zircon-type LuCrO4, (110)-oriented surface, 4.9 Å film; PBEsol+DMFT; largest long-lived d-shell local moment in the paramagnetic state 0.976 μB; largest instantaneous d-shell magnetic moment 1.785 μB; quasiparticle mass renormalization 2.977
ScFeCo2Sb2 (scandium iron cobalt antimonide) [Pmn21]; r2SCAN+rVV10; density of states within about 0.4 eV of the Fermi energy 0.460 states/eV per atom; spin polarization ratio near the Fermi energy 41.97 %; highest spin magnetic moment among all atomic sites 3.090 μB
GaAlSeS [P3m1]; LDA; B0 33 GPa
Ca3NiIn3Ge2 (calcium nickel indium germanide) [P-62m], (10-10)-oriented surface, 18.9 Å film; HSE06; computed electronic band gap 0.00 eV
In7GaSe5S3, point defect Ge_In (site 1 of 7) in a sheet, 1 in 14; PBEsol; energy of substitution 1.37 eV
Ta-Ni compound TaNi3 [P63/mmc], point defect V_Ni^0, 24-atom cell; r2SCAN+rVV10; density of states within about 0.4 eV of the Fermi energy 0.533 states/eV per atom
Ti2IrSi2 [P4/mbm]; r2SCAN; unit-cell parameter a 6.103 Å; c lattice constant 3.913 Å
FeSi-type PdAl, (110)-oriented surface, 13.7 Å film; r2SCAN; γ_surf 1.85 J m⁻²